gaseous SiCpF2 (name: (cyclopentadienyl)difluorosilicon) was studied in ωB97M-V//ωB97X-D3(BJ), where its silicon 3p content of the orbital containing the added electron in the rearranged negative ion equals 30 %, its carbon 2p content of the orbital containing the added electron in the rearranged negative ion equals 30 %, its silicon 3s content of the orbital containing the added electron in the rearranged negative ion equals 26 %, its fluorine 2p content of the orbital containing the added electron in the rearranged negative ion equals 9 % and its excess-electron orbital RMS radius, rearranged anion equals 2.0 Å.